According to vdW-DF2, Mo(C₆H₆)₂ on the bare copper (111) surface (intact molecule, surface coverage 1.14 nm^-2) (remark: the same calculation in r2SCAN+rVV10 missed its lab check) has an adsorption energy (negative if bound) of -0.70 eV.
According to RPBE-D3//r2SCAN+rVV10, NEt3 adsorbed on α-cristobalite SiO2(101) with 2.4 OSiMe3 and 2.4 OH per nm² (coverage 0.61 per nm², intact) (remark: not checked against measurements; distant slab atoms move, so it may depend on the cell's size; one of several forms of this termination) has an adsorption energy (negative if bound) of -0.49 eV.
According to vdW-DF2, SiCl₄ on the bare gold (111) surface (intact molecule, surface coverage 0.86 nm^-2) (remark: the same calculation in r2SCAN+rVV10 missed its lab check; the real surface's reconstruction is left out) has an adsorption energy (negative if bound) of -0.39 eV.
At the rev-vdW-DF2//r2SCAN+rVV10 level, acetic acid adsorbed on a free sheet of graphene (intact molecule, surface coverage 0.77 nm^-2) shows an adsorption energy (negative if bound) of -0.30 eV.
According to optB88-vdW//rev-vdW-DF2, H₂O on Ru(101̄5) (remark: the same calculation in rev-vdW-DF2 missed its lab check) has an adsorption energy E_ads (negative = bound) of -0.83 eV.
At the r2SCAN+rVV10//rev-vdW-DF2 level, CpH adsorbed on Al/Ni-terminated NiAl(110) precovered with 6.4 Al(CH3) per nm² (surface cell area 0.94 nm²) (remark: the same calculation in rev-vdW-DF2 missed its lab check on clean surfaces) shows an adsorption energy E_ads (negative = bound) of -0.29 eV.
At the r2SCAN+rVV10 level, adsorption system of ZrI₄ on hydroxylated Al₂O₃(0001) (α phase), 15.3 bridging OH nm^-2 (intact molecule, surface coverage 0.73 nm^-2) (remark: not checked against measurements) shows an adsorption energy (negative if bound) of -2.80 eV.
At the r2SCAN+rVV10 level, SiH2(NMe2)2 adsorbed on bare cubic TaN(100), distorted (intact molecule, surface coverage 0.65 nm^-2) (remark: this method missed its lab check; the thin slab distorts; the surface is metastable, as it has a lower form) shows an adsorption energy (negative if bound) of -3.10 eV.
According to RPBE-D3//r2SCAN+rVV10, B₂H₆ on bare C-type (bixbyite) Y₂O₃(111) (intact molecule, surface coverage 0.52 nm^-2) (remark: not checked against measurements; at best metastable, as a reacted form is lower in r2SCAN+rVV10) has an adsorption energy (negative if bound) of -0.58 eV.
At the RPBE//rev-vdW-DF2 level, AlH(CH3)2 adsorbed on Al/Ir-terminated IrAl(110) (remark: the same calculation in rev-vdW-DF2 missed its lab check; a bond is so stretched that an adsorbate may be little more than its pieces) shows an adsorption energy E_ads (negative = bound) of -2.13 eV and a formation energy E_f with respect to solid aluminum and gaseous CH₄ and H₂ of -0.32 eV.
According to r2SCAN+rVV10//rev-vdW-DF2, MoI₃ adsorbed on the Si-terminated Mo₃Si(110) surface (remark: the same calculation in rev-vdW-DF2 missed its lab check) has an adsorption energy E_ads (negative = bound) of -4.99 eV and a formation energy E_f with respect to solid molybdenum and gaseous HI and H₂ of -4.57 eV.
At the RPBE//rev-vdW-DF2 level, SiF3CH3 adsorbed on Mo/Si-terminated tetragonal MoSi2(110) (remark: the same calculation in rev-vdW-DF2 missed its lab check) shows an adsorption energy E_ads (negative = bound) of 0.16 eV and a reaction energy of formation from gaseous CH₄, SiH₄, HF and H₂ of -3.22 eV.